Simulation summary

With DFT-r2SCAN, we obtain for the Ni2Mg3(100) surface (P2_1/m) (spin polarisation off) a work function Φ of 3.3 eV. With DFT-r2SCAN, we obtain for the Sr5Ge3(001) surface (I4/mcm) a work function Φ of 3.5 eV. Calculations on the (001) surface of TaNiPd (P4/nmm) (no spin) with DFT-r2SCAN yield a work function Φ of 4.9 eV. Calculations on the Rh3FeMn2Sb2(112) surface (P-4m2) with DFT-r2SCAN yield a work function Φ of 4.5 eV. Calculations on the (01-12) surface of LiRhPd3Zn3 (R-3m) with DFT-r2SCAN yield a work function Φ of 4.4 eV. With DFT-PBEsol, we obtain for the (10-12) surface of Sc3Ti2Ge3 (P63/mcm) a work function Φ of 3.9 eV. With DFT-r2SCAN, we obtain for the RhTiSi(112) surface (Pnma) a work function Φ of 4.5 eV. Calculations on the GaPd2Y(10-12) surface (P6_3/mmc) with DFT-PBEsol yield a work function Φ of 3.8 eV.